DFT results

1. InGaZnO4 with an amorphous structure, O atom (bonded to 3 In; 3.59 Å from the defect) at an O vacancy (charge +2; the missing O was bonded to 2 In, 1 Ga and 1 Zn; nearest metals In at 2.3 Å, In at 2.3 Å, Zn at 2.5 Å, Ga at 2.9 Å and Ga at 3.2 Å): LAK on r2SCAN geometries (remark: such values missed their lab check; a learned potential made the glass) electric quadrupole coupling constant C_Q of the O-17 nucleus 4.98 MHz